r2SCAN + T-matrix and Boltzmann transport run on ZnInGaO4 (R3m), Ta on Ga's site, ordered model, charge +2, no free-carrier scattering, 1e20 defects/cm³ (remark: this method missed its lab check on dopants that give free carriers; the defect's scattering is probably a little low; the real, disordered material conducts heat much less well) finished: mean phonon relaxation rate due to defect scattering at 1.5 THz = 3.8 ns⁻¹
r2SCAN + T-matrix and Boltzmann transport run on 4H-SiC (P63mc), Ti on C's site, 4H polytype, hexagonal (h) C site, charge +1, 1 unpaired electron, Ti relaxed off the site, like an interstitial beside a vacancy, no free-carrier scattering, 1e20 defects/cm³ (remark: this method missed its lab check on dopants that give free carriers; the defect's scattering is probably a little low; leaves out scattering by the defect's spin or reorientation) finished: mean phonon relaxation rate due to defect scattering at 2 THz = 0.61 ns⁻¹, mean phonon relaxation rate due to defect scattering at 3 THz = 3.9 ns⁻¹, mean phonon relaxation rate due to defect scattering at 4 THz = 23 ns⁻¹, mean phonon relaxation rate due to defect scattering at 6 THz = 130 ns⁻¹, mean phonon relaxation rate due to defect scattering at 8 THz = 240 ns⁻¹, mean phonon relaxation rate due to defect scattering at 12 THz = 190 ns⁻¹
r2SCAN + T-matrix and Boltzmann transport run on cubic diamond (carbon), substitutional Ca atom, charge state +2, 2 unpaired electrons, free-carrier scattering neglected, defect concentration 1 × 10²⁰ cm⁻³ (remark: this method missed its lab check on dopants that give free carriers; leaves out scattering by the defect's spin or reorientation; rough, as its spin state depends on the k-points) finished: mean phonon relaxation rate due to defect scattering at 4 THz = 63 ns⁻¹, mean phonon relaxation rate due to defect scattering at 6 THz = 160 ns⁻¹, mean phonon relaxation rate due to defect scattering at 8 THz = 34 ns⁻¹, mean phonon relaxation rate due to defect scattering at 12 THz = 74 ns⁻¹, mean phonon relaxation rate due to defect scattering at 16 THz = 170 ns⁻¹, mean phonon relaxation rate due to defect scattering at 24 THz = 150 ns⁻¹
PBEsol (partly with r2SCAN force constants) + T-matrix and Boltzmann transport run on β-gallium sesquioxide, Cd substituting for Ga, octahedral Ga site, -1 charge state, free-carrier scattering neglected, defect concentration 1×10²⁰ cm⁻³ (remark: the same calculation in r2SCAN missed its lab check on dopants that give free carriers; the defect's scattering is probably a little low; the longest shear waves are probably too slow) finished: mean phonon relaxation rate due to defect scattering at 1 THz = 0.34 ns⁻¹
PBEsol (partly with r2SCAN force constants) + T-matrix and Boltzmann transport run on wurtzite ZnO (P63mc), interstitial Na, charge +1, no free-carrier scattering, 1e20 defects/cm³ (remark: the same calculation in r2SCAN missed its lab check on dopants that give free carriers; the defect's scattering is probably a little low) finished: mean phonon relaxation rate due to defect scattering at 1.5 THz = 3.0 ns⁻¹, mean phonon relaxation rate due to defect scattering at 2 THz = 14 ns⁻¹, mean phonon relaxation rate due to defect scattering at 3 THz = 61 ns⁻¹, mean phonon relaxation rate due to defect scattering at 4 THz = 85 ns⁻¹